Calculated properties

Ru (0001), bare, (1-ethyl-1,4-cyclohexadiene)(ethylbenzene)ruthenium adsorbed on a full inhibitor layer of butanethiol (bound by BuSH → C4H9S* + ½ H2; 5.7 per nm²), A = 1.57 nm², P = 10 Pa by transition-state theory on optB88-vdW//r²SCAN+rVV10 (remark: not checked against measurements; with estimated vibrations) → log10 of the equilibrium site occupancy (fraction of sites) by the intact molecule at 250 °C, neglecting reactions -8.8
GaSb, Ta atom occupying a Ga lattice site (Ta_Ga) by r²SCAN+rVV10 (remark: the spin is unsure) → number of unpaired electrons per defect of charge +1 1, number of unpaired electrons per defect of charge 0 2, Ta local moment for q = +1 (PAW sphere) 0.68 μB, Ta local moment for q = 0 (PAW sphere) 1.19 μB
corundum (Al2O3), Co atom occupying an Al lattice site (Co_Al), charge q = 0, n_def = 1×10²⁰ cm⁻³ by PBEsol (partly with r²SCAN force constants) + T-matrix and Boltzmann transport (remark: the same calculation in r2SCAN missed its lab check) → mean phonon-defect scattering rate at 2 THz (force-constant perturbation only) 0.065 ns⁻¹, mean phonon-defect scattering rate at 3 THz (force-constant perturbation only) 0.35 ns⁻¹, mean phonon-defect scattering rate at 4 THz (force-constant perturbation only) 1.2 ns⁻¹, mean phonon-defect scattering rate at 6 THz (force-constant perturbation only) 6.8 ns⁻¹, mean phonon-defect scattering rate at 8 THz (force-constant perturbation only) 18 ns⁻¹, mean phonon-defect scattering rate at 12 THz (force-constant perturbation only) 44 ns⁻¹
Ir(111), with a quarter layer of O in fcc hollows (2×2), surface O atom (bonded to Ir, and to W of the adsorbate; 0.8 Å above the adsorbate-free surface's top heavy atom) beside intact adsorbed WF6, coverage 0.98 per nm² by RPBE ΔSCF on r²SCAN+rVV10 geometries (remark: its lab check passed, but had no case like this; partly dissociated, with a bond stretched by over 18%; a bond of the surface opens) → O 1s BE (vs. EF, one-point calibration to experiment) 530.21 eV